## silicon-I, substitutional platinum atom complexed with the oxygen interstitial, q = -1, S = 1/2, approximate Cs symmetry
r2SCAN on HSE06 geometries results
remark: sensitive to the k-mesh
total oxygen spin population: 0.00 electrons
total platinum spin population: 0.20 electrons
total silicon spin population: 0.80 electrons

## anatase titanium dioxide, titanium vacancy, -3 charge state, S = 1/2, near-C2v symmetry
DD-PBE0 on HSE06 geometries results
remark: this charge is never the stable one
total oxygen spin population: 1.07 electrons
total titanium spin population: -0.07 electrons

## wurtzite zinc oxide (P6₃mc), silicon atom occupying a zinc lattice site complexed with the zinc vacancy, spin-1/2 center with charge +1 and roughly C1 symmetry
r2SCAN on HSE06 geometries results
total oxygen spin population: 0.92 electrons
total silicon spin population: 0.00 electrons
total zinc spin population: 0.08 electrons

## α-quartz SiO2 (P3221), vacancy of O, charge +1, spin 1/2, about C1 symmetry
DFT-HSE06 results
remark: this charge is never the stable one
total oxygen spin population: 0.26 electrons
total silicon spin population: 0.74 electrons

## cubic Y2O3 (Ia-3), interstitial O, charge -1, spin 1/2, about C1 symmetry
DFT-HSE06 results
remark: this charge is never the stable one
total oxygen spin population: 1.01 electrons
total yttrium spin population: -0.01 electrons

## rutile tin dioxide, oxygen vacancy, +1 charge state, S = 1/2, near-C2v symmetry
DD-PBE0 on HSE06 geometries results
total oxygen spin population: 0.48 electrons
total tin spin population: 0.52 electrons

## monoclinic zirconia, oxygen vacancy, charge state +1, total spin 1/2, O site with CN = 3 (avg. O–Zr 2.09 Å), point group ≈ C1
r2SCAN on HSE06 geometries results
total oxygen spin population: 0.32 electrons
total zirconium spin population: 0.68 electrons

## tetragonal SrTiO3 (I4/mcm), vacancy of O next to a vacancy of Ti, charge -1, spin 1/2, on the O site with 4 Sr and 2 Ti at a mean 2.49 Å, about C1 symmetry
DD-PBE0 on HSE06 geometries results
remark: this charge is never the stable one; some of the distortion may be the host's own
total oxygen spin population: 1.05 electrons
total strontium spin population: -0.01 electrons
total titanium spin population: -0.04 electrons